crystal & symmetry & system & theory & remark & result \\
\hline
amorphous gallium zinc oxide with an atomic Ga:Zn ratio of 5:1 & - & O atom (bonded to 3 Ga; 3.08 Å from the defect) at interstitial H (charge +1; as a hydroxyl; nearest metals Ga at 2.4 Å, Ga at 2.4 Å, Ga at 2.8 Å, Zn at 2.9 Å and Ga at 3.0 Å) & r2SCAN & such values missed their lab check; a learned potential made the glass & ¹⁷O quadrupole coupling constant (C_Q) 5.71 MHz; EFG asymmetry parameter η 0.21 \\
monoclinic ZrO2 & P21/c & Te on O's site, charge +1, spin 1/2, on the O site with 3 Zr at a mean 2.09 Å, about C1 symmetry, nucleus: O with 3 Zr at 2.05 to 2.31 Å, 2.64 Å from the atom with the most spin & HSE06 & this charge is never the stable one & ¹⁷O principal hyperfine coupling constant (smallest in magnitude) -6.26 MHz; ¹⁷O HFC principal value A$_{ii}$ (second largest in magnitude) -6.37 MHz; oxygen-17 hyperfine interaction tensor eigenvalue farthest from zero -50.6 MHz; core-polarisation term of the isotropic ¹⁷O HFCC 12.5 MHz \\
amorphous indium gallium oxide with an atomic In:Ga ratio of 1:5 & - & Ga atom (bonded to 4 O; to 5 O without the defect; 3.89 Å from the defect) at an O vacancy holding two H (charge 0; as two H on metals; the missing O was bonded to 3 Ga; nearest metals Ga at 2.0 Å, Ga at 2.1 Å, Ga at 2.5 Å, Ga at 3.4 Å and In at 3.5 Å) & LAK on r2SCAN geometries & such values missed their lab check; a learned potential made the glass & C_Q (e²qQ/h) of ⁷¹Ga 27.8 MHz \\
single nickel adatom on the clean (100) surface of silicon with a p(2×2) buckled-dimer reconstruction & - & - & HSE06+D3(BJ)//r2SCAN+rVV10 & the same calculation in r2SCAN+rVV10 missed its lab check on metal adatoms; the adatom is metastable, as it's lower once it enters or rearranges the surface; it lies within the top layers, so is no ordinary adatom; D3's coefficients switch near this geometry & atomic adsorption energy with respect to the isolated atom (negative means binding) -2.753 eV \\